First-principles data

Ag₇Al (space group No. 225) was studied in GFN1-xTB (tight binding), where its shear modulus (Hill average) equals 20.01 GPa, its Young's modulus (Hill average) equals 56.44 GPa, its elastic constant C11 equals 120.4 GPa, its elastic constant C12 equals 96.86 GPa, its elastic constant C44 equals 28.58 GPa and its Poisson's ratio (Hill average) equals 0.410.

ordered In₀.₂₅Al₀.₇₅Sb (space group No. 215) (under 1 GPa pressure) was studied in DFT (PBEsol) (remark: without LO-TO splitting), where its highest zone-center phonon equals 327 cm⁻¹.

Al₂Ga₂N₃P (space group No. 35) was studied in MS0, where its computed smallest direct gap equals 0.355 eV.

Within DFT (PBEsol), Ag₂Al₂Sr (space group No. 139) is found to have a bulk modulus of 63 GPa.

Within vdW-DF3-opt1, CsNaTe (space group No. 187) is found to have an elastic Debye temperature of 142.5 K.

Within DFT (PBEsol), Ca₂Se₅Zn₃ (space group No. 160) is found to have a volume of 26 Å³ per atom.

Within evGW0@r²SCAN, GaN is found to have a computed band gap of 3.5 eV. Measurements on it find a band gap of 3.39 eV (wurtzite, 298 K).

GaAlAs2Sb4 (space group Cm) was studied in DFT (PBEsol), where its density of states within about 0.2 eV of the Fermi level equals 0.274 states/eV per atom.